Computed values

Formula  Theory  Remark  Calculated insulator bandgap Eg [eV]
a-B0.7Ga0.3O1.5/1L MoS2 interface  dielectric-dependent PBE0  a learned potential made the glass; this method failed its lab check  8.004